[HSE06] Ge, vacancy–Sb defect pair (VGe–SbGe), at the measured lattice, charge -2, spin 1/2, about Cs symmetry, nucleus: Ge with 4 Ge at 2.45 to 2.46 Å, 4.28 Å from the atom with the most spin, mean of 2 alike (remark: probably depends on the cell's size; the isotropic part lacks core polarization): ⁷³Ge isotropic HF parameter a = -3.49 MHz, anisotropic ⁷³Ge hyperfine coupling constant b (A∥ = a + 2b) = -1.16 MHz
[HSE06] α-quartz GeO2, H–H defect pair (H_i–H_i), charge +1, spin 1/2, about C1 symmetry, nucleus: Ge with 4 O at 1.74 to 2.19 Å, with the most spin (remark: this charge is never the stable one; the isotropic part lacks core polarization): ⁷³Ge isotropic HF parameter a = -904 MHz, anisotropic ⁷³Ge hyperfine coupling constant b (A∥ = a + 2b) = -14.4 MHz